Computed values

crystal & space group & system & method & remark & highest zone-center phonon [cm⁻¹] \\
\hline
Cu$_2$InPd$_2$Sn & I4mm & (110) in-plane biaxial strain of +1.6%, no out-of-plane cell relaxation & GGA-PBEsol & without LO-TO splitting & 199 \\
CsLiZnF6 & P312 & +4.5% shear strain between [11-20] and [1-100] & GGA-PBEsol & without LO-TO splitting & 477 \\
Au$_2$Ti & I4/mmm & - & r²SCAN & without LO-TO splitting & 221 \\
AlRu$_3$Ti$_4$ & Pmmm & - & GGA-PBEsol & without LO-TO splitting & 413 \\
B2 CoFe & Pm$\bar{3}$m & - & PET-OMat-S (machine-learned potential) & without LO-TO splitting & 239 \\
Cs2GeF2Cl4 & I4/mmm & +3% biaxial strain in the (001) plane, other dimensions held & r²SCAN & without LO-TO splitting & 605 \\
rhombohedral Al2YCNO & R-3m & on the lattice of ScAl2CNO & MACE-MPA-0 (machine-learned potential) & without LO-TO splitting & 795 \\
BeLiSb & P4/nmm & - & PET-MAD-S 1.6 (machine-learned potential) & without LO-TO splitting & 413 \\